Task: estimate the PBEsol result for In$_{3}$CdZn$_{2}$Sr$_{3}$Ba$_{3}$ in Imm2, #44.
Answer: ΔH$_{f}$ -0.32 eV atom⁻¹